BaSrHf2Pd4Bi4 (R3m) by PET-OMat-S (machine-learned potential) → formation energy -0.60 eV per atom
CdSnO3 (C2/m) by PBE → formation energy -1.23 eV per atom
ordered Na2InSb0.5As0.5 (P4/mmm) by revPBE → volume 27.0 Å3/atom
GaBPSb (P3m1) by PBEsol+D3(BJ) → lowest Γ-point phonon frequency excluding acoustic modes (imaginary reported as negative) 69.98 1/cm
SnSiO4 (Cmmm), -1.2% biaxial strain in the (010) plane by LDA (VWN) → calculated Eg 2.40 eV
BiNaTe2 (I41/amd) by r2SCAN → volume 32.5 Å3/atom
ordered Hf0.8Zr0.2N (I4/m), under biaxial strain of +0.8% in the (001) plane by r2SCAN → lattice strain Δd/d0 of the (001) planes -0.319 %
ordered Zr0.75Hf0.25O2 (C2/c) by SevenNet-l3i5 (machine-learned potential) → highest Γ-point phonon frequency of the simulation cell 689.8 1/cm, energy relative to the P-4m2 ordering -1.336 meV per atom
Pb2HfRuO6 (Fm-3m) by PBE → average DOS within approximately ±0.2 eV of the Fermi level 0.292 states/eV per atom, spin polarization near EF -94.13 %, maximum spin magnetic moment on a single atom 1.392 Bohr magnetons
Ge2As2Te5 (P3m1), ordering with P3m1 symmetry, 14% of pairs unlike by MACE-MPA-0 (machine-learned potential) (remark: doubtful: it includes the strain energy of another functional's geometry) → formation energy -0.06 eV per atom
Tl2Ba2CuO6 (I4/mmm), +1.5% uniaxial strain along [110] by PBE → average DOS within approximately ±0.4 eV of the Fermi level 0.122 states/eV per atom, strain energy Es 1.021 meV per atom, tension-positive uniaxial stress 1.356 GPa
TlV8O13 (P1) by PBE+U → maximum spin magnetic moment on a single atom 1.880 Bohr magnetons
mullite-type Al4Bi2O9, +2% strain along [010], no Poisson relaxation by PBE → mean nearest-neighbour distance 1.876 Å, minimum distance from Bi to its nearest neighbors 2.176 Å, longest Bi–X distance (X = first-shell neighbor) 2.453 Å
CuPt-ordered In2PAs (R3m), -2% biaxial strain in the (0001) plane by PBEsol → unit-cell edge length a 4.138 Å, c-axis length 20.96 Å, calculated density 5.379 g/cc, mean nearest-neighbour distance 2.548 Å, minimum distance from In to its nearest neighbors 2.537 Å, longest In–X distance (X = first-shell neighbor) 2.620 Å
elpasolite cesium lithium lanthanum chloride, shear strain of +2.25% between the [001] and [110] directions by PBEsol → average high-frequency dielectric constant 3.025, mean long-wavelength refractive index 1.739, lowest Γ-point phonon frequency excluding acoustic modes (imaginary reported as negative) 10.94 1/cm
Cu2HgSnSe4 (I-4) by PBE → formation energy -0.27 eV per atom
GeCl2 (germanous chloride), freestanding sheet by revPBE → electron affinity (EA) 4.32 eV
Li14Co2O9 (P-3) by r2SCAN → net spin moment 0.24 μ_B/atom
VCo2LiO6 (C2/m) by r2SCAN → maximum spin magnetic moment on a single atom 0.000 Bohr magnetons
ordered ZnSn0.5Ge0.5N2 (Pc), +1.5% axial strain in the [001] direction by LDA → calculated minimum direct band gap 0.819 eV
WTaTe4 (P-6m2) by rev-vdW-DF2 → formation energy -0.17 eV per atom
NaSbSSe (R3m) by PBE → lowest Γ-point phonon frequency excluding acoustic modes (imaginary reported as negative) 62.06 1/cm
AlSc2Y2N5 (Cm), -2.4% axial strain in the [100] direction by PBEsol → hole conductivity effective mass (directional harmonic mean) 0.468 m_e, strain energy Es 7.400 meV per atom, tension-positive uniaxial stress -8.225 GPa
InTlNa2 (F-43m) by PBE → volume 27.1 Å3/atom